| Formula | Symmetry | Case | Theory | Remark | Hole mass (harmonic mean over directions) [m_e] |
|---|---|---|---|---|---|
| SrAl2HfO6 | R32 | - | GGA-PBEsol | doubtful | 1.957 |
| alpha-Si₃N₄ | - | -3% equibiaxial strain in (0001), other strain components zero | GGA-PBE | - | 1.541 |